- ordered NbAs0.5P0.5 (Pc), +1.5% uniaxial strain along [001]: DFT (PBEsol) strain energy per atom 2.513 meV per atom, uniaxial normal stress (compression negative) 3.215 GPa
- Sr2SnTiO6 (Pmm2): DFT (PBE) me* 1.04 m_0